Simulation summary

| compound | space group | method | energy above hull [meV/atom] | cohesive energy [eV/atom] | density [g/cm³] | formation energy with spin-orbit coupling [eV/atom] |
|---|---|---|---|---|---|---|
| UK3Sb2Se6 | C2/m | r2SCAN+rVV10 | 42 | 3.62 | 5.03 | -1.058 |